Computed values

[r²SCAN] Hf5GaSn3 in P63/mcm: bulk modulus = 124 GPa
[r²SCAN+rVV10] Fm-3m Al(111) on P3121 GaAsO4(01-12): shortest interfacial contact distance = 1.81 Å
[r²SCAN+rVV10 with HSE06 band edges] orthorhombic Sb2Se3(100)/tetragonal CuInSe2(110) interface: valence-band edge of Sb2Se3 above that of CuInSe2 = -0.650 eV, conduction-band edge of Sb2Se3 above that of CuInSe2 = -0.0504 eV
[r²SCAN+rVV10 with HSE06 band edges] monolayer phosphorene stacked on monolayer CdI2 (remark: this method failed a lab check: barrier for holes): valence-band edge of CdI2 above that of phosphorene = -1.28 eV